Computed values

[DFT-r2SCAN] B1 MgSe, -1.5% uniaxial strain along [111]: unit-cell parameter a = 5.457 Å, ρ_calc = 4.223 g cm⁻³, mean nearest-neighbour distance = 2.728 Å, smallest first-neighbour distance of selenium = 2.728 Å, longest Se–X distance (X = first-shell neighbor) = 2.728 Å, average Poisson strain = 0.321 %; vs observed: unstrained MgSe (rock salt, Fm-3m): density = 4.2 g/cm³; unstrained MgSe (rock-salt, Fm-3m): a = 5.45 Å (298 K)
[DFT-r2SCAN] GaNaSe₂ (space group I4̄2d, #122): reciprocal of the direction-averaged inverse hole effective mass = 0.533 m0, maximum zone-centre vibrational frequency of the computational cell = 254.5 cm⁻¹
[optB88-vdW] SnCdAuCuTe₄ (space group I4̄, #82): mean atomic volume = 33.4 Å^3/atom
[PET-MAD-S 1.6 (machine-learned potential)] Cd₄Mg₂SeTe₅ (space group P3m1, #156): mean atomic volume = 33.6 Å^3/atom
[DFT-r2SCAN] Au₂HPS₄ (space group P1, #1): mean atomic volume = 24.0 Å^3/atom
[r²SCAN+D3(BJ)] AgSbS₂ (space group Pnma, #62): reciprocal of the direction-averaged inverse hole effective mass = 1.343 m0
[DFT-r2SCAN] Ga3AsBi2 (space group Cmc21): mean density of states in a window of roughly ±0.4 eV centred on E_F = 0.060 states/eV per atom
[DFT-r2SCAN] ZrIrCoAl (space group F-43m) (remark: without LO-TO splitting): highest optical phonon frequency at Γ = 284 cm⁻¹